Simulation summary

The reaction SiH2Cl2(g) → SiHCl2* + H* (dissociative adsorption) at the two atoms of the upper terrace's last dimer (bare Si and bare Si) on otherwise H-terminated Si(001)-(2×1) with rebonded SB steps (4.73 nm² surface cell) was studied in r²SCAN+rVV10, where its bond distance of the new Si-Si bond in the product state equals 2.32 Å and its new H-Si bond length in the product equals 1.49 Å.